formula & symmetry & system & functional & result \\
\hline
orthorhombic Al$_{7}$Ru$_{5}$Y & Imm2 & (101) facet & PBEsol & surface energy σ 1.90 J m⁻² \\
orthorhombic BeHfO$_{3}$ & Pnma & - & r2SCAN & total magnetic moment per atom 0.00 μB per atom \\
tetragonal GeSiZr & I4$_{1}$/amd & (107) facet & r2SCAN & surface energy σ 1.47 J m⁻² \\
tetragonal ordered Mg$_{0.4}$Cd$_{0.2}$Zn$_{0.4}$Te & I$\bar{4}$m2 & - & r2SCAN+rVV10 & calculated direct band gap 1.91 eV \\
Mg2ZnTe3 & Pnnm & - & r2SCAN+rVV10 & average volume per atom 32.0 Å^3/atom \\
tetragonal CaO$_{3}$ & P$\bar{4}$2$_{1}$m & - & r2SCAN+rVV10 & shear modulus 52 GPa; tensile modulus 133 GPa \\
MnSc5Nb6O24 & P-1 & - & r2SCAN & total magnetic moment per atom 0.00 μB per atom \\
rhombohedral Ba$_{6}$Bi$_{3}$CaKTe$_{3}$ & R3 & neutral Te vacancy (V$_\text{Te}$) & r2SCAN+rVV10 & vacancy-induced change in total magnetic moment 0.00 μB \\
CdZn3Ga4Sb4Te4 & Pm & - & r2SCAN+rVV10 & ΔE$_{f}$ -0.35 eV atom⁻¹ \\
monoclinic Al$_{3}$Ba$_{4}$FN$_{2}$O$_{17}$SiSr$_{4}$Y$_{4}$ & Cm & gap: HSE06, wavelength: 589, thickness: 500 & r2SCAN with independent particles and HSE06's gap, at long wavelengths & index of refraction n(λ → ∞) at the independent-particle level 1.94; zero-frequency birefringence at the independent-particle level 0.017 \\
hexagonal Bi$_{4}$KSb$_{4}$Ti$_{6}$ & P6/mmm & (0001) facet & r2SCAN+rVV10 & vacuum work function 2.93 eV \\
tetragonal Cs$_{2}$N$_{4}$SnW & I$\bar{4}$ & - & r2SCAN+rVV10 & mass per unit volume 6.31 g/cm³; cohesive energy (E$_{coh}$) 4.56 eV atom⁻¹ \\
Al7As5Se3 & Pmc21 & - & r2SCAN+rVV10 & average volume per atom 23.6 Å^3/atom \\
triclinic Cu$_{16}$Ge$_{7}$PbS$_{32}$SiZn$_{7}$ & P1 & - & r2SCANh & average volume per atom 18.9 Å^3/atom \\
CuNb29N50 & Amm2 & anion: N & r2SCAN & energy change on hydrolysis to give NH$_{3}$ -1.10 eV per H₂O \\
hexagonal HfP$_{2}$S$_{7}$ & P6$_{2}$22 & - & HSE06 & calculated direct band gap 2.72 eV; calculated band gap in the presence of spin-orbit coupling 2.72 eV; mass per unit volume 1.10 g/cm³; energy relative to the most stable decomposition products 12 meV per atom \\